DFT results

ScBi₂O₄Cl (P4/mmm, no. 123), spin polarization neglected by r²SCAN -> average volume per atom 15.8 Å^3/atom
TiMgLi₂O₄ (P4/nmm, no. 129) by PBE -> average volume per atom 9.1 Å^3/atom
Cu₃La₂NaP₃ (P6₃/mmc, no. 194) by r²SCAN -> formation enthalpy -0.92 eV per atom
Al₂BiLaO₆ (R3, no. 146) by HSE06 -> average volume per atom 10.9 Å^3/atom